{"formula": "Sn4Si3GeO16", "sg": "Pmm2", "xc": "MACE-MPA-0+D3(BJ) (machine-learned potential)", "maximum phonon frequency at Γ (simulation cell) [cm^-1]": 848.6}
{"formula": "InAlP2", "sg": "P3m1", "xc": "DFT-PBE", "maximum phonon frequency at Γ (simulation cell) [cm^-1]": 400.8}
{"formula": "rhombohedral K2Sn2O3", "xc": "DFT-r2SCAN", "maximum phonon frequency at Γ (simulation cell) [cm^-1]": 720.0}
{"formula": "ordered Al0.25Ga0.75P", "sg": "P-43m", "xc": "DFT-PBE", "maximum phonon frequency at Γ (simulation cell) [cm^-1]": 416.3, "formation energy referenced to the F-43m phases of AlP and GaP [meV atom⁻¹]": 1.635}
{"formula": "KH", "sg": "Fm-3m", "xc": "DFT-PBEsol", "maximum phonon frequency at Γ (simulation cell) [cm^-1]": 651.4}
{"formula": "ordered Al0.75Ga0.25P", "sg": "P-43m", "xc": "PBE+D3", "maximum phonon frequency at Γ (simulation cell) [cm^-1]": 438.9}
{"formula": "TaNbWVO8", "sg": "Pm", "xc": "SevenNet-l3i5 (machine-learned potential)", "remark": "doubtful: it relaxed to a cell whose proportions differ from the given one's by over 8%", "maximum phonon frequency at Γ (simulation cell) [cm^-1]": 724.2, "formation energy referenced to the P2/m phases of Nb2WVO8 and Ta2WVO8 [meV atom⁻¹]": -0.316}
{"formula": "ZrSn2GeO8", "sg": "I-4", "xc": "MACE-MPA-0 (machine-learned potential)", "maximum phonon frequency at Γ (simulation cell) [cm^-1]": 695.8}
{"formula": "YInGaAlN4", "sg": "Cm", "xc": "DFT-r2SCAN", "maximum phonon frequency at Γ (simulation cell) [cm^-1]": 734.1, "formation energy referenced to the Cm phases of In2GaAlN4 and Y2GaAlN4 [meV atom⁻¹]": 5.458}
{"formula": "beta-GaN", "xc": "DFT-PBE", "maximum phonon frequency at Γ (simulation cell) [cm^-1]": 645.8}
{"formula": "HfNb3O8", "sg": "C222", "xc": "SevenNet-0 (machine-learned potential)", "maximum phonon frequency at Γ (simulation cell) [cm^-1]": 653.0}
{"formula": "rocksalt SrS", "xc": "DFT-PBEsol", "maximum phonon frequency at Γ (simulation cell) [cm^-1]": 217.3}
{"formula": "Pb2SnGeCl8", "sg": "Pm", "xc": "PET-OMat-S (machine-learned potential)", "maximum phonon frequency at Γ (simulation cell) [cm^-1]": 269.6}
{"formula": "Na3SbSe2S2", "sg": "Fmm2", "xc": "DFT-r2SCAN", "maximum phonon frequency at Γ (simulation cell) [cm^-1]": 381.0}
{"formula": "Si7Ge", "sg": "P-43m", "xc": "AM05", "maximum phonon frequency at Γ (simulation cell) [cm^-1]": 505.7, "alloy formation energy referenced to the Fd-3m phases of germanium and silicon [meV atom⁻¹]": 6.028}
{"formula": "Pb2Bi2Fe2ZrTiO12", "sg": "C2", "xc": "MACE-MPA-0 (machine-learned potential)", "remark": "not the ground state", "maximum phonon frequency at Γ (simulation cell) [cm^-1]": 789.9}